Calculated properties

| Crystal | Symmetry | Case | Method | Calculated energy gap [eV] | lab value |
|---|---|---|---|---|---|
| W6B3C | Amm2 | - | HSE12 | 0.00 | - |
| ReSTe | F-43m | - | HISS | 0.80 | - |
| WZrGeS₆ | P3m1 | - | r²SCAN+rVV10 | 0.00 | - |
| ordered HgSn₀.₅Ge₀.₅P₂ | I-4 | - | CAM-B3LYP+SOC | 2.86 | - |
| AuBa₂As | R3m | - | SCAN0 | 1.80 | - |
| ordered Hg₀.₅Zn₀.₅Se | P-4m2 | at 1.5 GPa | DFT-PBEsol | 0.00 | - |
| Cd₂BeTe₃ | P3m1 | on the lattice of BeZn2Te3 | GW (G0W0 from HSE06) | 2.52 | - |
| KSr2AsO | P4/mmm | - | hybrid DFT (HSE06) | 1.30 | - |
| K2LiScI2Br4 | I4/m | +1.5% biaxial strain in the (110) plane, other dimensions held | hybrid DFT (HSE06) | 4.13 | - |
| Rb₂CsAt₃ | P-3m1 | +1% biaxial strain in the (0001) plane, other dimensions held | hybrid DFT (HSE06) | 3.89 | - |
| PdTe | R3m | - | PBEsol+DMFT | 0.00 | PdTe (NiAs type, P63/mmc): band gap 0 eV (a metal, no gap) |
| ordered Mg₀.₄Cd₀.₆S₀.₆Se₀.₄ | R3m | - | BLYP | 0.96 | - |
| Y4InZn | P4/mmm | - | DFT (r2SCAN) | 0.00 | - |
| germanium carbide (GeC) | P-6m2 | - | GFN1-xTB (tight binding) | 1.60 | - |
| Mg2Al2S2Se3 | P-3m1 | -3% uniaxial strain along [1-100] | HSE06+D3 | 2.05 | - |
| Mo₃RuNb₄ | P4/mmm | - | WC | 0.00 | - |